Simulation summary

Task: estimate the rev-vdW-DF2 result for N/Ti-terminated TiN(100) with adsorbed Ti(HBr)(NH)Br.
Answer: d(Ti_ads–N_surf), shortest 1.97 Å, shortest adsorbate-surface Ti-Ti bond length 2.79 Å, d(Br_ads–Ti_surf), shortest 2.84 Å, d(N_ads–Ti_surf), shortest 2.05 Å, longest intra-adsorbate Ti-Br bond length 2.60 Å and Br–H bond length in the adsorbate 1.54 Å